{"compound": "ZrTiCl₄Br₄", "space_group": "No. 3", "system": "superlattice, 1/1 stacking", "method": "r2SCAN+D3(BJ)", "remark": "doubtful", "electron effective mass m* [m_0]": 4.41}
{"compound": "LiBS2", "space_group": "I-42d", "method": "r2SCAN+D4", "electron effective mass m* [m_0]": 0.41}